Simulation summary

According to DD-r²SCAN + one-dimensional multiphonon theory with HSE06 coupling, the V_Ge–V_Ge pair in diamond-cubic germanium [Fd-3m] (overall spin moment 2 μB when the defect charge is -2, 1 μB when it is -3) (remark: the spin is unsure; a lower electronic state was found; less sure for a partly filled level; from an extrapolated curve; other routes probably dominate; such values missed their lab check badly, and real capture can be far faster) has a σn (direct multiphonon, 300 K, q = -2) of 1.6e-19 cm².
According to DD-r²SCAN + one-dimensional multiphonon theory with HSE06 coupling, Hf on Si's site next to Mg on Si's site in beta-Si3N4 [P63/m] (net spin 1 μB at charge +1 and 0 μB at charge 0, in a metastable form at charge 0) (remark: from an extrapolated curve; near or past the s-wave limit, so it only shows fast capture; such values missed their lab check badly, and real capture can be far faster) has a direct NMP hole capture cross section, 300 K, charge state 0 of 1.1e-13 cm².
According to r²SCAN + one-dimensional multiphonon theory with HSE06 coupling, the Tc_Al defect in wurtzite aluminum nitride [P6_3mc] (overall spin moment 1 μB when the defect charge is +1, 0 μB when it is 0) (remark: other routes probably dominate; such values missed their lab check badly, and real capture can be far faster) has a σn (direct multiphonon, 300 K, q = +1) of 1.5e-24 cm².
According to HISS + one-dimensional multiphonon theory with HSE06 coupling, the Ti_Hf–N_i pair in monoclinic hafnium oxide (spin state with total moment 1 μB for defect charge -2 and 0 μB for defect charge -3, metastable form of the defect at charge -2) (remark: one charge is never the lowest (negative U); the same atoms are lower as another defect; the host also self-traps holes; from an extrapolated curve; other routes probably dominate; such values missed their lab check badly, and real capture can be far faster) has a direct NMP hole capture cross section, 300 K, charge state -3 of 2e-18 cm².
At the HISS + one-dimensional multiphonon theory with HSE06 coupling level, the N_O defect in m-zirconia (O site with 3 Zr ligands, mean bond length 2.09 Å, net spin moment 0 μB when the charge is +3 and 1 μB when it is +2, metastable geometry at charge +3) (remark: one charge is never the lowest (negative U); a lower electronic state was found; the host also self-traps holes; the repulsion is overstated; such values missed their lab check badly, and real capture can be far faster) shows a direct NMP hole capture cross section, 300 K, charge state +2 of 3.4e-19 cm².
According to HSE06 + one-dimensional multiphonon theory, C on N's site in Si2N2O [Cmc21] (net spin 1 μB at charge 0 and 0 μB at charge -1) (remark: other routes probably dominate; such values missed their lab check badly, and real capture can be far faster) has a direct NMP hole capture cross section, 300 K, charge state -1 of 4.9e-18 cm², a direct NMP hole capture cross section, 150 K, charge state -1 of 5.9e-18 cm², a direct NMP hole capture cross section, 450 K, charge state -1 of 8.2e-18 cm², a direct multiphonon rate coefficient for hole capture at T = 300 K into the defect with initial charge q = -1 of 3.8e-11 cm³/s and an activation energy of the hole capture cross section near 300 K for charge state -1 of 0.02 eV.
According to HISS + one-dimensional multiphonon theory with HSE06 coupling, the In_Ga–V_Ga pair in wurtzite gallium nitride [P6_3mc] (overall spin moment 1 μB when the defect charge is -2, 0 μB when it is -3) (remark: such values missed their lab check badly, and real capture can be far faster) has a σn (direct multiphonon, 300 K, q = -2) of 5.6e-21 cm².
At the HSE06 + one-dimensional multiphonon theory level, the Sn_La defect in hexagonal lanthanum oxide [P-3m1] (spin state with total moment 0 μB for defect charge +1 and 1 μB for defect charge 0, metastable form of the defect at charge +1) (remark: one charge is never the lowest (negative U); the host also self-traps holes; such values missed their lab check badly, and real capture can be far faster) shows a direct NMP hole capture cross section, 300 K, charge state 0 of 8.5e-21 cm², a direct NMP hole capture cross section, 150 K, charge state 0 of 4e-22 cm², a direct NMP hole capture cross section, 450 K, charge state 0 of 1.3e-19 cm², a direct multiphonon rate coefficient for hole capture at T = 300 K into the defect with initial charge q = 0 of 6.6e-14 cm³/s and an activation energy of the hole capture cross section near 300 K for charge state 0 of 0.16 eV.